DFT results

[DFT (r2SCAN)] CuCd2InS4 in I-42m: formation enthalpy = -0.72 eV/atom
[DFT (r2SCAN)] TiAsS2 in P-3m1, no. 164: formation enthalpy = -1.12 eV/atom
[DFT (r2SCAN)] Ni4Ga2Ge5 in R-3m, no. 166: formation enthalpy = -0.17 eV/atom
[DFT (r2SCAN)] Pd15As2 in R-3, no. 148: formation enthalpy = -0.16 eV/atom